Q: What does DFT-r2SCAN give for Ga16Ir7Sc6 [Fm-3m, no. 225]?
A: The EFG tensor eigenvalue V_zz for Sc is 3.61 ×10²¹ V/m², the quadrupole asymmetry parameter for scandium is 0.00, the absolute value of eQV_zz/h at the scandium nucleus is 19.2 MHz and the highest-frequency Sc NQR line is 4.12 MHz.

Q: What does DFT-r2SCAN give for HfMn6Ge6 [P6/mmm]?
A: The computed energy band gap is 0.00 eV.

Q: What does DFT-r2SCAN give for ScLaP [P4/nmm, no. 129]?
A: The Sc–P nearest-neighbor distance is 2.79 Å and the La–P nearest-neighbor distance is 3.11 Å.

Q: What does DFT-r2SCAN give for Ga2MgO4 [Cm, no. 8]?
A: The electron effective mass in a direction tilted 9 degrees from the a axis is 0.29 m0, the conduction-band effective mass along b is 0.30 m0 and the effective electron mass at 9° to the ab-plane normal is 0.32 m0.

Q: What does r2SCAN+rVV10 give for Ag2Sr3O4Br2 [I4/mmm, no. 139]?
A: The formation enthalpy is -1.94 eV/atom.

Task: estimate the DFT-r2SCAN result for Ga10AuLa2 [I4/mmm, no. 139].
Answer: bulk modulus B_0 79 GPa

Task: estimate the DFT-r2SCAN result for Ni9Mn2W [P4/mmm, no. 123].
Answer: EFG tensor eigenvalue V_zz for W 2.13 ×10²¹ V/m², quadrupole asymmetry parameter for tungsten 0.00, EFG tensor eigenvalue V_zz for Mn 0.14 ×10²¹ V/m², quadrupole asymmetry parameter for manganese 0.00, absolute value of eQV_zz/h at the manganese nucleus 1.10 MHz and highest-frequency Mn NQR line 0.330 MHz

Q: What does DFT-r2SCAN give for TiRhZn6 [P-6m2]?
A: The bulk modulus B_0 is 129 GPa.

Task: estimate the r2SCAN+rVV10 result for Sr4AsP2 [I-42d].
Answer: ε″ (interband, 3 eV) 10 and ε″ (interband, 5 eV) 8.1

Q: What does DFT-r2SCAN give for Al7Zn3Ag2 [P2/m, no. 10]?
A: The bulk modulus B_0 is 80 GPa.

Task: estimate the r2SCAN+rVV10 result for C7H5CuN4S [P21/c, no. 14].
Answer: average net Bader charge per Cu atom 0.67 e, average net Bader charge per C atom 0.14 e, average net Bader charge per N atom -0.47 e, average net Bader charge per H atom 0.07 e and average net Bader charge per S atom -0.08 e

Task: estimate the r2SCAN+rVV10 result for AsP2 [C2/m, no. 12].
Answer: average imaginary part of the interband relative permittivity (800–2500 nm) 3.7